| Crystal | Case | Method | Wiberg bond order of the Co–F bond | Wiberg bond index between cobalt and the aqua ligand |
|---|---|---|---|---|
| [CoF(H₂O)₅]⁺ in aqueous solution | octahedral coordination, spin quartet | ωB97M-V/SMD//B3LYP-D4 with no outer waters | 0.25 | 0.14 |